DFT results

At the HSE06-D3(BJ)//r²SCAN+rVV10 level, the reaction SiH2Cl2(g) → SiH2Cl* + Cl* (dissociative adsorption; SiH2Cl goes to the Al rest atom and Cl to the Al adatom) at an adatom and the nearest rest atom (bare Al and bare Al) on Al-adatom (2 × 2) structure of the clean AlN(0001) surface (lateral cell size 1.00 nm²) (remark: not checked against measurements) shows a reaction energy (from the separated reactants to the product, at the best site found) of -2.87 eV.

According to r²SCAN+rVV10, the NbOI₂-type HfOI₂ monolayer (geometry optimization started from a polar phase) (remark: not checked against measurements; it has no polar well) has a valence band maximum relative to the vacuum above (at Γ) of -5.880 eV and a conduction band minimum relative to the vacuum above (at Γ) of -4.363 eV.

At the r2SCAN level, a Ga atom (bonded to 6 O; 3.76 Å from the defect) at an O vacancy holding two H (charge 0; as two H on metals; the missing O was bonded to 2 In and 1 Ga; nearest metals Ga at 1.9 Å, Ga at 2.7 Å, In at 2.9 Å, Ga at 3.2 Å and In at 3.3 Å) in amorphous indium gallium oxide with an atomic In:Ga ratio of 1:2 (remark: not checked against measurements; a learned potential made the glass; with the core hole its sign may differ) shows an initial-state Ga 1s binding-energy shift (relative to its element's mean in the defect-free film) of -0.31 eV and an initial-state Ga 1s binding-energy shift (relative to the same atom without the defect) of -0.18 eV.

At the r2SCAN level, the H-C pair (Hᵢ–C_{Si}) in zinc blende SiGe (an ordered alloy, charge 0, C3v symmetry, local vibrational mode: the 2nd highest of 4, a bend or wag of H across its bond to C, 2-fold degenerate) shows a harmonic wavenumber of 940 cm-1, a harmonic wavenumber (64-site cell, one k-point) of 937 cm-1, a harmonic wavenumber (D in place of the defect's H) of 704 cm-1 and a harmonic wavenumber (¹³C in place of ¹²C at the defect's C) of 938 cm-1.